With r2SCAN0, we obtain for ScNb2O6 [P42/mnm] a total magnetic moment per atom of 0.1 μB per atom. Calculations on Na2PdO2 [Cmc21, orthorhombic] with HSE06+D3 yield a total magnetic moment per atom of 0.0 μB per atom. With DFT-PBEsol, we obtain for ullmannite-type PdSbS a total magnetic moment per atom of 0.0 μB per atom. With r2SCAN+rVV10, we obtain for In2GaAs3 [I-4m2, tetragonal] a total magnetic moment per atom of 0.0 μB per atom. With PBE0, we obtain for RaBaDy4O8 [Pmc21] (remark: 4f moments left out) a total magnetic moment per atom of 0.0 μB per atom. With rev-vdW-DF2, we obtain for fluorite CdF2 [Fm-3m] a total magnetic moment per atom of 0.0 μB per atom. With DFT-HSE06, we obtain for Cd2ZnS3 [Cmc21, orthorhombic] a total magnetic moment per atom of 0.0 μB per atom. With DFT-r2SCAN, we obtain for YCuSn2 [Cmcm, orthorhombic] a total magnetic moment per atom of 0.0 μB per atom. Calculations on Sc5GeTe4 [R-3m, rhombohedral] with r2SCAN+rVV10 yield a total magnetic moment per atom of 0.0 μB per atom. With r2SCAN+rVV10, we obtain for Bi4O5I2 [P21/c, monoclinic] a total magnetic moment per atom of 0.0 μB per atom. With DFT-r2SCAN, we obtain for LiPd3In4 [Im-3m, cubic] a total magnetic moment per atom of 0.0 μB per atom. Calculations on SnV4O12 [C2, monoclinic] with r2SCAN+rVV10 yield a total magnetic moment per atom of 0.0 μB per atom. Calculations on L12 Pd3Sn with DFT-r2SCAN yield a total magnetic moment per atom of 0.0 μB per atom. With DFT-r2SCAN, we obtain for A15 Ta3Sb a total magnetic moment per atom of 0.0 μB per atom. With DFT-r2SCAN, we obtain for Ce2Zr2O7 [Fd-3m] (remark: the magnetic order is undecided) a total magnetic moment per atom of 0.2 μB per atom. With DFT-HSE06, we obtain for weberite-type La3NbO7 [Pnma, orthorhombic] a total magnetic moment per atom of 0.0 μB per atom. With r2SCANh, we obtain for ZnInGaSe4 [I-4, tetragonal] a total magnetic moment per atom of 0.0 μB per atom. Calculations on Ti4GeC3 MAX phase with DFT-r2SCAN yield a total magnetic moment per atom of 0.0 μB per atom. With r2SCAN+rVV10, we obtain for YCoGa2 [Cmmm, orthorhombic] a total magnetic moment per atom of 0.0 μB per atom. With r2SCAN+rVV10, we obtain for Zn(C2H5N5)(CO3) [Pna21, orthorhombic] a total magnetic moment per atom of 0.0 μB per atom. Calculations on Cd2SeS [Pna21] with DFT-HSE06 yield a total magnetic moment per atom of 0.0 μB per atom. With r2SCAN+rVV10, we obtain for ordered Cd0.8Zn0.2Se [I-4, tetragonal] a total magnetic moment per atom of 0.0 μB per atom. Calculations on La3Ti4O12 [Amm2] with r2SCAN+rVV10 yield a total magnetic moment per atom of 0.0 μB per atom. Calculations on La3NS3 [Pnma, orthorhombic] with DFT-HSE06 yield a total magnetic moment per atom of 0.0 μB per atom. Calculations on Sr2Au3Sb [Imm2, orthorhombic] with DFT-r2SCAN yield a total magnetic moment per atom of 0.0 μB per atom. Calculations on Sr2Pt4As3 [I-4m2, tetragonal] with DFT-r2SCAN yield a total magnetic moment per atom of 0.0 μB per atom. Calculations on magnesium ditantalate (MgTa2O6) [Pc, monoclinic] with r2SCAN+U yield a total magnetic moment per atom of 0.0 μB per atom. With DFT-r2SCAN, we obtain for LiZnAsO4 [Imma, orthorhombic] a total magnetic moment per atom of 0.0 μB per atom. Calculations on PbAl2S4 [Cccm, orthorhombic] with r2SCAN+rVV10 yield a total magnetic moment per atom of 0.0 μB per atom. Calculations on scheelite-type lithium samarium double molybdate [I-4, tetragonal] with DFT-HSE06 (remark: 4f moments left out) yield a total magnetic moment per atom of 0.0 μB per atom. With DFT-r2SCAN, we obtain for TlFeF6 [R-3, rhombohedral] a total magnetic moment per atom of 0.0 μB per atom. Calculations on platinum monosilicide (PtSi) [P212121, orthorhombic] with DFT-r2SCAN yield a total magnetic moment per atom of 0.0 μB per atom.